Calculated properties

cubic Ni2PbZn (#225), on the lattice of Ni2ZnGe
functional: r²SCAN
D(E) averaged from about 0.2 eV below to about 0.2 eV above E_F: 0.352 states/eV per atom
mean Fermi velocity ⟨v_F⟩: 8.709 10⁵ m/s
largest atomic spin magnetic moment: 0.000 μB

rhombohedral Si2TaV (#166)
functional: optB88-vdW
D(E) averaged from about 0.2 eV below to about 0.2 eV above E_F: 0.827 states/eV per atom
mean Fermi velocity ⟨v_F⟩: 3.440 10⁵ m/s

hexagonal AlCNbTi (#187)
functional: GGA-PBEsol
D(E) averaged from about 0.2 eV below to about 0.2 eV above E_F: 0.342 states/eV per atom

beta-NiZn (#221)
functional: LDA
D(E) averaged from about 0.2 eV below to about 0.2 eV above E_F: 0.558 states/eV per atom
mean Fermi velocity ⟨v_F⟩: 5.005 10⁵ m/s
elastic stiffness c11: 180.4 GPa
elastic stiffness c12: 195.3 GPa
elastic stiffness c44: 130.1 GPa